Computed values

r2SCAN predicts that Cu4In3Sn3Sb2 (R3m) (on the lattice of Au4In3Sn3Sb2) has an average nearest-neighbor distance of 2.858 Å and an average nearest-neighbor distance at the 8-coordinate Cu site of 2.905 Å. PBEsol predicts that YSF (P4/nmm) (on the lattice of NdSF) has an average nearest-neighbor distance of 2.605 Å and an average nearest-neighbor distance at the 4-coordinate Y site of 2.488 Å. r2SCAN gives Ni2CuAl5 (Imm2) (on the lattice of Ni2AgAl5) an average nearest-neighbor distance of 2.617 Å and an average nearest-neighbor distance at the 12-coordinate Cu site of 2.725 Å. r2SCAN predicts that WTa (Cmme) (on the lattice of WMo) has an average nearest-neighbor distance of 2.701 Å and an average nearest-neighbor distance at the 8-coordinate Ta site of 2.758 Å. r2SCAN predicts that Ti2GeAs3 (P-4m2) (on the lattice of Hf2GeAs3) has an average nearest-neighbor distance of 2.729 Å and an average nearest-neighbor distance at the 9-coordinate Ti site of 2.826 Å. r2SCAN gives Ru4CoAl5 (P4/mmm) (on the lattice of Cu4CoAl5) an average nearest-neighbor distance of 2.531 Å and an average distance from the Ru site to the atoms in its nearest-neighbour shell of 2.652 Å. r2SCAN gives Cd5Zn2S6Se (R3m) (-3% uniaxial strain along [0001], other dimensions held) an average nearest-neighbor distance of 2.437 Å, a min. Zn–1NN distance of 2.296 Å and a maximum first-shell bond length around zinc of 2.464 Å. r2SCAN+rVV10 gives Re2SSeTe2 (P3m1) (on the lattice of W2SSeTe2) an average nearest-neighbor distance of 2.567 Å and an average nearest-neighbor distance at the 6-coordinate Re site of 2.579 Å. HSE06+D3 gives Si2HCl5 (P21/c) (+3.6% uniaxial strain along [001], other dimensions held) an average nearest-neighbor distance of 1.894 Å, a min. Cl–1NN distance of 2.031 Å and a maximum first-shell bond length around chlorine of 2.038 Å. r2SCAN gives Ti2NbHfSi4 (Pmmm) (on the lattice of Ti2NbVSi4) an average nearest-neighbor distance of 2.551 Å and an average nearest-neighbor distance at the 12-coordinate Hf site of 2.765 Å. r2SCAN gives an isolated sheet of GeSeTe (+0.5% biaxial strain in its plane) an average nearest-neighbor distance of 2.661 Å, a distance between the outermost atomic planes of 3.243 Å, a min. Te–1NN distance of 2.808 Å and a maximum first-shell bond length around tellurium of 2.808 Å. r2SCAN gives Ta6W5Nb (Immm) (-1.5% biaxial strain in the (001) plane, other dimensions held) an average nearest-neighbor distance of 2.759 Å, a min. Nb–1NN distance of 2.773 Å and a maximum first-shell bond length around niobium of 2.810 Å. HSE06 gives In2W3O12 (Pbcn) (+3% biaxial strain in the (001) plane, other dimensions held) an average nearest-neighbor distance of 1.816 Å, a min. O–1NN distance of 1.765 Å and a maximum first-shell bond length around oxygen of 1.778 Å. r2SCAN predicts that Ga3Al4N3As4 (Imm2) (+6.75% shear strain between [010] and [001]) has an average nearest-neighbor distance of 2.151 Å, a min. Al–1NN distance of 2.006 Å and a maximum first-shell bond length around aluminum of 2.415 Å. PBEsol predicts that Sc3RuIr2Ga3 (P-62m) (on the lattice of Sc3RuCo2Ga3) has an average nearest-neighbor distance of 2.594 Å and an average nearest-neighbor distance at the 9-coordinate Ir site of 2.660 Å. PBEsol predicts that Cu2HgSnS3Te (Cm) (+5.4% shear strain between [001] and [010]) has an average nearest-neighbor distance of 2.369 Å, a min. S–1NN distance of 2.256 Å and a maximum first-shell bond length around sulfur of 2.612 Å.